DFT results

- tetragonal Co<sub>8</sub>Sn (space group I4/mmm, #139): DFT-PBEsol average volume per atom 11 Å³/atom
- tetragonal Pt<sub>5</sub>SnSb (space group P4/mmm, #123): PET-OMat-S (machine-learned potential) wavenumber of the lowest-lying optical phonon at the Brillouin zone centre (negative if imaginary) 60.45 cm⁻¹